DFT results

Formula & Space group & Case & Functional & Remark & Density of states within about 0.2 eV of the Fermi level [states/eV per atom] \\
\hline
tetragonal Ni2AuZn & I4/mmm & (001)-plane biaxial strain: -2.25% & r²SCAN & doubtful: the average over energy may be far from the value at the Fermi level itself, and can even change the other way & 0.832 \\